compound  space group  case  theory  remark  result  measured
rutile TiO2  P42/mnm  -1% biaxial strain in the (001) plane  PBEsol  -  hole eff. mass (directional harmonic avg.) 2.232 m₀; strain-induced change in total energy 2.765 meV per atom; direction-averaged in-plane stress σ_ip (positive for tension) -3.822 GPa  unstrained TiO2 (anatase, I41/amd): hole mass 0.8 m_e (298 K)
LuGaYN3  Imm2  -  r2SCAN+rVV10  -  hole eff. mass (directional harmonic avg.) 0.455 m₀  -
3R-RhCuO2  -  shear strain of +0.75% between the [0001] and [1-100] directions  r2SCAN  doubtful  hole eff. mass (directional harmonic avg.) 2.098 m₀  -
ZnTlAlO4  R3m  -  PBE  doubtful  hole eff. mass (directional harmonic avg.) 2.136 m₀  -
CaZn3O4  I-42m  -  LDA  -  hole eff. mass (directional harmonic avg.) 1.083 m₀  -
NaCl-type LiBr  -  P = 1.5 GPa  PBE  doubtful  hole eff. mass (directional harmonic avg.) 1.035 m₀  -
AgLi3H8N4  I-4  -1.5% biaxial strain in the (001) plane  AM05  -  hole eff. mass (directional harmonic avg.) 2.485 m₀; strain-induced change in total energy 0.555 meV per atom; direction-averaged in-plane stress σ_ip (positive for tension) -0.735 GPa  -
Al2InScO6  P-3m1, no. 164  P = 3 GPa  TPSS  -  hole eff. mass (directional harmonic avg.) 1.562 m₀  -